HfBe4C3 [#164]; r2SCAN+rVV10; heat of formation -0.16 eV/atom